Task: estimate the r²SCAN+rVV10 result for the Ba-Mg-Bi compound BaMg2Bi2 in P-3m1.
Answer: E_form of the lowest-energy stoichiometric antisite pair 2.99 eV

Task: estimate the DFT-r2SCAN result for ScNiAs in F-43m.
Answer: E_form of the lowest-energy stoichiometric antisite pair 7.21 eV

Q: What does DFT-r2SCAN give for the silver cadmium gallium sulfide Ag2CdGa2S5 in P21?
A: The E_form of the lowest-energy stoichiometric antisite pair is 0.11 eV.